Computed values

a-SiO2 (4.1 OH/nm²), band of the bend of OH bonded to Si (the highest in wavenumber of 3 such; one mode per cell) at the reacting site before the step O-H* + Si(nPr)(OMe)3 → O-Si(OMe)3* + C3H8, cell area 1.5 nm² / DFT-PBEsol (remark: such values missed their lab check in r2SCAN+rVV10; one small patch, and a learned potential made the glass) / harmonic wavenumber 1176 cm-1